Calculated properties

Calculations on CF₂ on clean diamond(100) with an (2×1) reconstruction of unbuckled dimers (molecular adsorption, coverage 0.99 nm⁻²) with ωB97M-V//r2SCAN+rVV10 (remark: the same calculation in r2SCAN+rVV10 missed its lab check) yield an adsorption energy (negative if bound) of -3.55 eV.